Simulation summary

Crystal; Space group; System; Method; Volume [Å³/atom]
monoclinic HfZrSe₂Te₂; No. 8; -3% biaxial strain in the (100) plane; optPBE-vdW; 28.0
rhombohedral Mg₃CdPd₆Si₂; No. 160; -; PET-MAD-S 1.6 (machine-learned potential); 16.2
trigonal CaScCu₂Pb₂; No. 164; +0.5% biaxial strain in the (0001) plane; HSE06; 22.5
tetragonal In₂NBi; No. 129; -; r2SCAN; 21.9
tetragonal La₂AsTe; No. 123; -; LDA; 29.9
Hg4S3Se; P3m1; -; TPSS; 28.0
tetragonal Hf₂Pb; No. 140; -; r²SCAN+SOC; 22.9
Pt3AuZn4; P4/mmm; -; LDA; 13.9